Calculated properties

| Compound | Symmetry | System | Method | Remark | Result |
|---|---|---|---|---|---|
| KH2N | P21212 | (010) surface, 10.5 Å film | DFT-PBEsol | - | CBM depth below vacuum 1.1 eV |
| ordered In₀.₃₇₅Ga₀.₆₂₅Se | P3m1, no. 156 | neutral Ga-site vacancy (site 3 of 5), 64 atoms/cell | DFT (LDA) | doubtful | calculated widest gap in the density of states around EF 0.308 eV |